Simulation summary

compound & system & theory & remark & Bader charge of Cu (ground state) [e] & Bader charge of Cu (with the core hole, counting its charge) [e] & range of the initial-state Cu 2p3/2 shifts over the like atoms (highest less lowest) [eV] \\
\hline
clean Cu(111) surface & surface Cu atom (bonded to 9 Cu, and to Si of the adsorbate; level with the adsorbate-free surface's top heavy atom; Cu-Cu 2.49 to 2.58 Å, Cu-adsorbate Si 2.31 Å; one of 2 alike) beside the adsorbed product of the step SiMe3* → SiMe2* + Me* (earlier: SiMe3(NMe2) dissociates at its bond to NMe2), at a coverage of 1.14/nm² & r2SCAN on r2SCAN+rVV10 geometries & the product may have lower forms & -0.17 & 0.36 & 0.06 \\